Calculated properties

formula & symmetry & system & method & remark & result \\
\hline
V3WCr & C2/m & (001) facet, 17.5-Å-thick slab & r²SCAN & - & surface formation energy 3.1 J/m^2 \\
Ag3SiTe4 & Pmn21 & - & MACE-MPA-0 (machine-learned potential) & - & heat of formation -0.1 eV atom⁻¹ \\
Sc4PAsBi2 & P2/m & neutral Bi vacancy (site 2 of 2), 32-atom cell & GGA-PBEsol & - & N(E) within ~0.4 eV of EF 0.461 states/eV per atom \\
CuIn2AsS2 & I-4m2 & P_{S} defect, on 1 of 10 sublattice sites & GGA-PBEsol & - & substitution energy E_sub 1.2 eV \\
Mn3Ni & I4/mmm & - & LDA & doubtful & N(E) within ~0.2 eV of EF 1.163 states/eV per atom; Fermi-surface average of vF 2.918 10⁵ m/s; spin polarization near the Fermi level 26.92 %; largest atomic spin magnetic moment 0.819 μB \\
TaSn3S6Se2 & Pm & 2D sheet, 1L & HISS & - & theoretical band gap 0.0 eV \\
Co6CuAg & Pmm2 & - & r²SCAN & - & heat of formation 0.2 eV atom⁻¹ \\
RbLiSe & P4/nmm & (100) facet, 6.8-Å-thick slab & SCAN & - & electron affinity 1.8 eV \\